First-principles data

| compound | space group | system | method | result |
|---|---|---|---|---|
| Mg1 Se2 Zn1 | Pna2<sub>1</sub> | (100) surface plane, film 10.6 angstroms in thickness | DFT-PBEsol | ionization potential 5.98 eV |
| Mo1 N1 V1 | P4/nmm | (100) surface plane, film 5.8 angstroms in thickness | PET-OMat-S (machine-learned potential) | γ<sub>surf</sub> 2.20 J/m2 |
| Zr3Pt2AuAl3 | P-62m | (10-10) surface, 17.7 Å film | DFT-PBEsol | work function φ 3.75 eV |
| Rb2CuVS4 | Fddd | (010) surface, 9.9 Å film | hybrid DFT (HSE06) | conduction band minimum below the vacuum level 3.47 eV |